DFT-HSE06 gives a (10-10)-oriented surface of caesium hexafluoroplatinate(IV) (P-3m1) (thickness t = 10.7 Å) a theoretical band gap of 4.93 eV.
DFT-HSE06 gives a (100)-oriented surface of Al$_2$Nb$_3$ (P4/mbm) (thickness t = 7.0 Å) (remark: doubtful: it includes the strain energy of another functional's geometry) a surface energy of 2.74 J/m2.
DFT (LDA) gives a (11-20)-oriented surface of cesium nickel tribromide (P6$_3$/mmc) (thickness t = 7.4 Å) a magnetic moment of 0.40 μB/atom.
DFT-HSE06 gives ScSrP (P4/nmm) a theoretical band gap of 0.00 eV.
r2SCAN+SOC predicts that a neutral Ga vacancy defect (site 7 of 7) in Ga$_7$InPSb$_7$ (Cm) (32-site supercell, all Δμ = 0 relative to the elemental phases) (remark: doubtful: it includes the strain energy of another functional's geometry) has a formation energy of 2.24 eV.
DFT (LDA) predicts that a (10-10)-oriented surface of Al$_2$Zn$_3$Cu$_4$ (P-3m1) (thickness t = 14.3 Å) (remark: doubtful: the cells may differ in a second way, such as a distortion that only some of them made, so their differences needn't come from the stated change) has a density of states within about 0.2 eV of the Fermi level of 0.298 states/eV per atom.
DFT-PBEsol gives a (11-20)-oriented surface of Pd$_2$MgSr (R-3m) (thickness t = 4.5 Å) a work function of 3.74 eV.
DFT-r2SCAN predicts that a neutral O vacancy defect (site 3 of 4) in Zn$_6$MgO$_7$ (Imm2) (28-site supercell, all Δμ = 0 relative to the elemental phases) has a formation energy of 4.15 eV.
DFT-r2SCAN predicts that a (11-20)-oriented surface of Cu$_7$Ag$_2$ (P-31m) (thickness t = 9.1 Å) has a mean distance to the nearest neighbour of 2.491 Å, a distance between the film's outermost nuclei of 7.738 Å and a shortest distance between two atoms of 2.425 Å.
DFT-r2SCAN gives the neutral O self-interstitial in Nb$_2$BiCsO$_7$ (Pmc2$_1$) (44-site supercell) a theoretical widest gap near the Fermi level of 2.654 eV and a theoretical gap between filled and empty levels of 2.654 eV.
TASK gives Fe at the Sn position in fluorite-type Sn$_2$Pt (1 out of 16) a density of states within about 0.4 eV of the Fermi level of 0.299 states/eV per atom, a spin polarisation near the Fermi level of -11.14 %, a net spin moment of the cell of 4.058 μB and a largest spin moment on one atom of 3.624 μB.
r2SCAN+rVV10 gives Ge substituting for Al in YScPt4Al2 (P-6m2) (1 in 8) a substitution energy of 0.82 eV.
DFT-r2SCAN gives a neutral Ba vacancy defect (5-fold site) in Ba$_2$S (P4/nmm) (S-rich limit, 24-atom supercell) a formation energy of -0.30 eV.
DFT-HSE06 gives Cu$_3$Sr$_2$BaAs$_3$ (R32) a formation energy of -0.91 eV/atom.
DFT-PBEsol gives the (11-20) surface of LaNiO6I (P312) (5.2 Å film) a surface energy of 0.72 J/m2.
WC gives Sc8Cu8PO15 (P3m1) a largest spin moment on one atom of 0.474 μB.
DFT-r2SCAN predicts that a neutral Zn-on-Ga antisite defect in GaZn$_2$Rh$_4$Ti (P4/mmm) (32-site supercell) has a density of states within about 0.4 eV of the Fermi level of 0.264 states/eV per atom.
DFT-PBEsol gives a (11-20)-oriented surface of Sn$_2$PbSe$_2$Te (P3m1) (thickness t = 8.6 Å) a surface energy of 0.32 J/m2.
vdW-DF-C09 gives a neutral O interstitial in YAl6 (P4/nbm) (28-atom cell) a density of states within about 0.4 eV of the Fermi level of 0.280 states/eV per atom.
DFT-PBEsol gives GaIn$_2$Ti$_9$N$_3$ (P-3m1) a density of 6.099 g/cm³, a mean distance to the nearest neighbour of 2.228 Å, a lattice constant a of 5.840 Å, a lattice constant c of 7.117 Å, a mean distance from In to its 12 nearest neighbours of 2.927 Å and a mean distance from Ga to its 12 nearest neighbours of 2.893 Å.
DFT (LDA) predicts that AlCd$_2$AgS$_4$ (I-42m) has a formation energy of -0.76 eV/atom.
WC gives a (10-10)-oriented surface of AlAuNiHf (P-3m1) (thickness t = 11.0 Å) (remark: doubtful: it includes the strain energy of another functional's geometry) a surface energy of 2.48 J/m2.
DFT-r2SCAN gives Ti3VC2Sb2 (P3m1) a volume of 14.5 Å³/atom.
BEEF-vdW predicts that Hf at the vanadium position in W$_5$V$_3$ (Im-3m) (1 out of 12) has a density of states within about 0.4 eV of the Fermi level of 0.699 states/eV per atom.